Simulation summary

Task: estimate the HSE06 with spin-orbit coupling result for KSbTe2 (R-3m).
Answer: difference between the direct and fundamental band gaps (HSE06+SOC) 0.39 eV and SOC-induced band gap narrowing (HSE06) 0.18 eV

Task: estimate the HSE06 with spin-orbit coupling result for CsMg2Zn2P3 (P4/mmm, #123).
Answer: difference between the direct and fundamental band gaps (HSE06+SOC) 0.02 eV and SOC-induced band gap narrowing (HSE06) 0.00 eV